With PBEsol, we obtain for a sheet of Ga2SeS (+3% biaxial strain in its plane) a lowest optical phonon at the zone centre (negative if imaginary) of 60.28 cm⁻¹. Calculations on TaNSe in P21/c, No. 14 with PBE yield a density of states within about 0.4 eV of the Fermi level of 0.140 states/eV per atom.